compound & symmetry & method & remark & result \\
\hline
rhombohedral magnesium scandium titanium sulfide Mg$_2$Sc$_3$TiS$_8$ & R$\bar{3}$m & hybrid DFT (HSE06) & the magnetic order is undecided & largest site-resolved magnetic moment 0.81 Bohr magnetons; spontaneous magnetization 0.04 T; magnetic energy difference ΔE = E$_{other}$ − E$_{FM}$ (lowest-energy other order) -1 meV per magnetic atom \\
Ce2ReN3 & Immm & DFT (r2SCAN) & - & mass per unit volume 10.00 g cm⁻³; energy above the lowest-energy combination of other phases -24 meV atom⁻¹; energy of cohesion 6.30 eV/atom; Fermi-level density of states 0.56 per eV per atom \\
rhombohedral ordered Na$_{0.75}$Li$_{0.25}$FeO$_3$ & R3 & DFT (r2SCAN) & - & incompressibility 99 GPa \\
triclinic hafnium tin molybdenum telluride HfSnMoTe$_6$ & P1 & r²SCAN+rVV10 & - & mass per unit volume 7.10 g cm⁻³; energy above the lowest-energy combination of other phases 34 meV atom⁻¹; Fermi-level density of states 0.17 per eV per atom \\